Simulation summary

Within r2SCAN+rVV10, HgTe [Pnma] is found to have a net magnetic moment of 0.00 μB/atom.